Simulation summary

compound & symmetry & system & method & volume [Å³ per atom] \\
\hline
Cd₂Zn₃S₃Te₂ & R3m, no. 160 & under biaxial strain of -0.5% in the (112̄0) plane & CHGNet 0.3.0+D3(BJ) (machine-learned potential) & 24.9 \\
SrSc₂HfO₆ (strontium scandium hafnium oxide) & Pmc2₁, no. 26 & - & GGA-PBEsol & 12.0 \\
GaAlAsSb & Pm, no. 6 & - & GGA-PBE & 26.8 \\
intermetallic Ir₇Pt & Cmmm, no. 65 & under biaxial strain of -2.4% in the (010) plane & r²SCAN & 14.0 \\